Simulation summary

1. 3C-SiC (F-43m), Cd on C's site, charge +4, no free-carrier scattering: PBEsol (partly with r2SCAN force constants) + T-matrix and Boltzmann transport (remark: the same calculation in r2SCAN missed its lab check on dopants that give free carriers; the defect's scattering is probably a little low; from a small supercell, whose images affect the defect strongly) lattice thermal conductivity at 300 K (1e17 defects/cm³) 456 W/(m K), lattice thermal conductivity at 300 K (1e18 defects/cm³) 432 W/(m K), lattice thermal conductivity at 300 K (1e19 defects/cm³) 348 W/(m K), lattice thermal conductivity at 300 K (1e20 defects/cm³) 150 W/(m K), lattice thermal conductivity at 300 K (1e21 defects/cm³) 33.8 W/(m K)